First-principles data

crystal & symmetry & functional & theoretical G0W0+SOC direct band gap [eV] & smallest vertical gap minus band gap by single-shot GW including spin-orbit effects [eV] \\
\hline
AlP & P6_3mc, hexagonal & G0W0 from r²SCAN & 3.80 & 0.82 \\
LiIn2Al3S8 & R3m, rhombohedral & G0W0 from r²SCAN (with r²SCAN's spin-orbit coupling added) & 2.65 & 0.08 \\
ScSb(BO3)2 & R-3, rhombohedral & G0W0 from r²SCAN (with r²SCAN's spin-orbit coupling added) & 5.21 & 0.13 \\
PbTeO3 & P21/c & G0W0 from r²SCAN (with r²SCAN's spin-orbit coupling added) & 4.56 & 0.02 \\
Ca2Ta2O7 & Fd-3m & G0W0 from r²SCAN (with r²SCAN's spin-orbit coupling added) & 4.63 & 0.00 \\
MgZn2BeTe4 & I-4, tetragonal & G0W0 from r²SCAN (with r²SCAN's spin-orbit coupling added) & 2.97 & 0.00 \\
Ca3In2Si3O12 & Ia-3d, cubic & G0W0 from r²SCAN (with r²SCAN's spin-orbit coupling added) & 6.74 & 0.00 \\
HgWSe2 & P-6m2, hexagonal & G0W0 from r²SCAN (with r²SCAN's spin-orbit coupling added) & 1.29 & 0.15 \\
SrTa2O6 & Amm2, orthorhombic & G0W0 from r²SCAN (with r²SCAN's spin-orbit coupling added) & 4.84 & 0.44 \\
SnNb2O6 & C2/c, monoclinic & G0W0 from r²SCAN (with r²SCAN's spin-orbit coupling added) & 3.16 & 0.12 \\
Cd2SbI & I-42d, tetragonal & G0W0 from r²SCAN (with r²SCAN's spin-orbit coupling added) & 1.39 & 0.00 \\
PbHf3O8 & Immm & G0W0 from r²SCAN (with r²SCAN's spin-orbit coupling added) & 3.46 & 0.00 \\
MgAlSiP3 & C222, orthorhombic & G0W0 from r²SCAN & 2.26 & 0.00 \\
TaNbO2I4 & P1, triclinic & G0W0 from r²SCAN (with r²SCAN's spin-orbit coupling added) & 1.86 & 0.09 \\
B5As4P & I-4, tetragonal & G0W0 from r²SCAN (with r²SCAN's spin-orbit coupling added) & 3.07 & 1.08 \\
Zn3Se2Cl2 & P-4m2 & G0W0 from r²SCAN (with r²SCAN's spin-orbit coupling added) & 3.75 & 0.00 \\